When a (100)-oriented surface of Al1 Ga2 Ta1 in I4/mmm (11.4 Å thick) is calculated with optB88-vdW, the electronic density of states near the Fermi level (within about 0.2 eV) is 0.409 states/eV per atom. We ran PBEsol on Nb2Rh3Zn in P4/mmm and found that its electronic density of states near the Fermi level (within about 0.2 eV) is 0.789 states/eV per atom, its Hill-averaged shear modulus GH is 81.82 GPa, its Young's modulus E in the Hill approximation is 218.9 GPa, its elastic stiffness constant C11 is 323.0 GPa, its elastic stiffness constant C12 is 155.4 GPa and its elastic stiffness constant C13 is 189.6 GPa. When a (10-10) film of Ti6NiAs2 (about 12 Å thick (on the ordered crystal's own axes)) is calculated with HSE06, the electronic density of states near the Fermi level (within about 0.2 eV) is 0.448 states/eV per atom, the spin polarization near the Fermi level is 14.29 % and the max. atomic spin moment ms is 1.251 μB. When a (001)-oriented surface of Au1 Cu2 Pd2 in C2/m (12.9 Å thick) is calculated with r2SCAN+SOC (remark: doubtful), the electronic density of states near the Fermi level (within about 0.2 eV) is 0.317 states/eV per atom. When the (010) surface of Hf2CoSi2 in C2/m (7.7 Å film) is calculated with PBEsol, the electronic density of states near the Fermi level (within about 0.2 eV) is 0.842 states/eV per atom. When a (11-20)-oriented surface of Sc2 Zn2 Zr3 in R3m (9.5 Å thick) is calculated with HSE03 (remark: doubtful: the average over energy may be far from the value at the Fermi level itself, and can even change the other way), the electronic density of states near the Fermi level (within about 0.2 eV) is 0.804 states/eV per atom. When the (100) surface of Sc5AsSe5 in C2/m (17.1 Å film) is calculated with N12, the electronic density of states near the Fermi level (within about 0.2 eV) is 0.448 states/eV per atom. We ran PBEsol on a (100)-oriented surface of Ca1 N1 Rh1 Si1 in P4/nmm (7.7 Å thick) (remark: doubtful) and found that its electronic density of states near the Fermi level (within about 0.2 eV) is 0.252 states/eV per atom. We ran r2SCAN+SOC on a (101)-oriented surface of La4 Pd1 Rh1 in P4/mcc (4.7 Å thick) and found that its electronic density of states near the Fermi level (within about 0.2 eV) is 0.983 states/eV per atom. When a (11-20)-oriented surface of Be2 Hf1 in P6/mmm (9.4 Å thick) is calculated with SCAN+rVV10, the electronic density of states near the Fermi level (within about 0.2 eV) is 0.934 states/eV per atom. We ran HSE06 on a (100)-oriented surface of Cu2 Mn1 Ni1 in I-4m2 (5.4 Å thick) (remark: doubtful) and found that its electronic density of states near the Fermi level (within about 0.2 eV) is 0.252 states/eV per atom and its spin polarization near the Fermi level is -12.67 %. When the (110) surface of Ru2CoCuAl4 in P4mm (6.3 Å film) is calculated with HISS, the electronic density of states near the Fermi level (within about 0.2 eV) is 0.253 states/eV per atom, the spin polarization near the Fermi level is 16.07 % and the max. atomic spin moment ms is 1.808 μB.